Calculated properties

Task: estimate the r2SCAN result for orthorhombic Gd3O7Tc (Cmcm, #63).
Answer: density 7.84 g/cm³, energy above competing phases 18 meV/atom and cohesive energy 6.57 eV/atom